Computed values

La4YCu5 [P4/mmm] was studied in r2SCAN meta-GGA, where its heat of formation equals -0.1 eV per atom.
Br4Fr2Mn [P21/m] was studied in HSE06 hybrid DFT, where its calculated VBM–CBM gap equals 4.7 eV.
C14H22N2Sn [Cmcm] was studied in r2SCAN+rVV10, where its Sn 5p PDOS per atom integrated over occupied states equals 1.5, its tin 5p band centre (filled states only, valence band top at zero) equals -2.49 eV, its C 2p PDOS per atom integrated over occupied states equals 2.9 and its carbon 2p band centre (filled states only, valence band top at zero) equals -6.04 eV.
Within r2SCAN meta-GGA, Ca2LaCu2Zn2Si4 [Immm] is found to have a shortest Cu–Si bond length of 2.31 angstrom, a shortest Zn–Si bond length of 2.54 angstrom, a shortest Ca–Si bond length of 3.13 angstrom and a shortest La–Cu bond length of 3.14 angstrom.
BaF6MnSn [P3] was studied in r2SCAN+U, where its V/N equals 16 Å3/atom.
Within r2SCAN meta-GGA, AlLa2Sn [Amm2] is found to have an interband part of Im ε(ω) at a photon energy of 0.5 eV of 15, an interband part of Im ε(ω) at a photon energy of 0.75 eV of 15, an interband part of Im ε(ω) at a photon energy of 1 eV of 21, an interband part of Im ε(ω) at a photon energy of 1.25 eV of 18, an interband part of Im ε(ω) at a photon energy of 1.5 eV of 17 and an interband part of Im ε(ω) at a photon energy of 2 eV of 17.
Ti6VSb2 [P-62m] was studied in r2SCAN meta-GGA, where its heat of formation equals -0.3 eV per atom.
Within r2SCAN shifted to the HSE06 gap, Cs2F12Mg3Np [R-3m] is found to have a direct-transition absorption onset at α = 1 × 10⁴ cm⁻¹ of 6.41 eV, a calculated E_onset − Eg of 2.23 eV, a direct-transition absorption onset at α = 10 × 10⁴ cm⁻¹ of 7.94 eV, an absorption coefficient at 589 nm from direct transitions of 0.00 per μm and an ideal solar conversion efficiency of a 0.5 micron thick PV cell without phonon-assisted absorption of 0.0 %.
Within r2SCAN+U, Ag6NiF12 [R-3] is found to have a DOS at EF of 0.36 per eV per atom.
Within r2SCAN meta-GGA, CaLa2Pd4Sb3 [P-4m2] is found to have an average interband ε₂ between 800 and 2500 nm of 22.
Within r2SCAN+rVV10, Bi2Ge2Se5 [P-3m1] is found to have a K/G of 1.54, a longitudinal wave velocity of 3.32 km/s, a transverse sound velocity of 1.96 km/s, an average sound speed v_avg of 2.17 km/s, a characteristic Debye temperature Θ of 219 K and a κph,min of 0.46 W/mK.
F6LiRaV [C2] was studied in r2SCAN+U, where its density of states effective mass for electrons equals 29 m₀, its Nc at 300 K equals 4e+21 cm⁻³, its energy of the next same-spin conduction band above the lowest conduction band equals 1.89 eV, its exchange splitting between the conduction band minima of the two spin channels equals 1.25 eV, its valence band DOS mass equals 23 m₀ and its effective valence band density of states (300 K) equals 2.8e+21 cm⁻³.
Within r2SCAN+U, MgMnO12V4 [C2] is found to have a V/N of 13 Å3/atom.
Au6KRb3S5 [P31m] was studied in r2SCAN + SOC, where its SOC-induced valence-band spin splitting equals 0.00 meV, its valence-band spin-splitting coefficient α equals 0.08 eV Å and its conduction-band spin splitting equals 1 meV.
In4NiPdSr2 [Amm2] was studied in r2SCAN meta-GGA, where its shortest Ni–In bond length equals 2.67 angstrom, its shortest Pd–In bond length equals 2.79 angstrom, its shortest Sr–Ni bond length equals 3.05 angstrom and its shortest Sr–Pd bond length equals 3.07 angstrom.
B2CoIrN2Y2 [P-4m2] was studied in r2SCAN meta-GGA, where its cobalt site moment equals 0.28 μ_B.
NiTiZr2 [P4mm] was studied in r2SCAN meta-GGA, where its spectral extent of optical hyperbolicity equals 0.00 eV and its average interband ε₂ between 800 and 2500 nm equals 60.
half-Heusler CoNbSn was studied in r2SCAN + SOC, where its SOC-induced valence-band spin splitting equals 59 meV, its conduction-band spin splitting equals 0.00 meV and its k-linear conduction-band spin-splitting coefficient equals 0.07 eV Å.
Within r2SCAN meta-GGA, CaNi5B2 [Immm] is found to have an elastic tensor component C44 of 58.1 GPa, an elastic tensor component C55 of 142 GPa and an elastic tensor component C66 of 103 GPa.
UHSe2 [R3m] was studied in r2SCAN+rVV10, where its electric field gradient (EFG) Vzz at hydrogen nuclei equals -0.59 ×10²¹ V/m², its hydrogen electric field gradient (EFG) asymmetry parameter equals 0.00, its magnitude of CQ(H) equals 0.041 MHz and its frequency of the uppermost H NQR line equals 0.031 MHz.
RbKV2O6 [C2/c] was studied in r2SCAN meta-GGA, where its electric field gradient (EFG) Vzz at rubidium nuclei equals -3.85 ×10²¹ V/m², its rubidium electric field gradient (EFG) asymmetry parameter equals 0.96, its magnitude of CQ(Rb) equals 12.4 MHz, its frequency of the uppermost Rb NQR line equals 7.10 MHz, its electric field gradient (EFG) Vzz at potassium nuclei equals 1.10 ×10²¹ V/m² and its potassium electric field gradient (EFG) asymmetry parameter equals 0.89.
P4Th3Y [Pm-3m] was studied in r2SCAN meta-GGA, where its V/N equals 25 Å3/atom.
F4FrH5I2O6 [P21/c] was studied in r2SCAN meta-GGA, where its mean net atomic charge of Fr from Bader analysis equals 0.96 e, its mean net atomic charge of H from Bader analysis equals 0.66 e, its mean net atomic charge of I from Bader analysis equals 2.84 e, its mean net atomic charge of O from Bader analysis equals -1.17 e and its mean net atomic charge of F from Bader analysis equals -0.72 e.
KMnThSe4 [P21/m] was studied in r2SCAN+rVV10, where its V/N equals 27 Å3/atom.
Within r2SCAN meta-GGA, Rb2TiTeO6 [R3] is found to have a mean net atomic charge of Rb from Bader analysis of 0.87 e, a mean net atomic charge of Ti from Bader analysis of 2.34 e, a mean net atomic charge of Te from Bader analysis of 3.37 e and a mean net atomic charge of O from Bader analysis of -1.24 e.
Within r2SCAN meta-GGA, Cr3InS8Zn2 [R-3m] is found to have a density of states effective mass for electrons of 1.3 m₀, a Nc at 300 K of 3.9e+19 cm⁻³, an energy of the next same-spin conduction band above the lowest conduction band of 0.02 eV, a hole effective mass mh* of 2.8 m₀, a valence band DOS mass of 5.1 m₀ and an effective valence band density of states (300 K) of 2.9e+20 cm⁻³.
Within r2SCAN+rVV10 shifted to the HSE06 gap, K3PmDy2S6 [C2/m] (remark: 4f levels left out) is found to have a direct-transition absorption onset at α = 1 × 10⁴ cm⁻¹ of 3.80 eV, a calculated E_onset − Eg of 0.62 eV, a direct-transition absorption onset at α = 10 × 10⁴ cm⁻¹ of 3.91 eV, an absorption coefficient at 589 nm from direct transitions of 0.00 per μm and an ideal solar conversion efficiency of a 0.5 micron thick PV cell without phonon-assisted absorption of 0.3 %.
BaPdZn3 [Pm-3m] was studied in r2SCAN meta-GGA, where its DOS at EF equals 0.37 per eV per atom.
AgBr4Ni [P2/m] was studied in HSE06 hybrid DFT, where its calculated band gap in one spin channel equals 4.78 eV.
AlLa2Ni [R3m] was studied in r2SCAN meta-GGA, where its interband part of Im ε(ω) at a photon energy of 0.5 eV equals 84, its interband part of Im ε(ω) at a photon energy of 0.75 eV equals 51, its interband part of Im ε(ω) at a photon energy of 1 eV equals 32, its interband part of Im ε(ω) at a photon energy of 1.25 eV equals 31, its interband part of Im ε(ω) at a photon energy of 1.5 eV equals 26 and its interband part of Im ε(ω) at a photon energy of 2 eV equals 23.
Within r2SCAN meta-GGA, AgBa2Rh [Amm2] is found to have an intensity reflection coefficient at 450 nm of 50 %, an intensity reflection coefficient at 550 nm of 49 %, an intensity reflection coefficient at 633 nm of 51 % and an intensity reflection coefficient at 650 nm of 51 %.
O8Rb3V2Yb [P-3m1] was studied in r2SCAN meta-GGA, where its Yb-projected spin moment magnitude from a calculation with spin-orbit coupling equals 0.86 μ_B and its net spin magnetisation including spin-orbit coupling equals 0.91 μB per formula unit.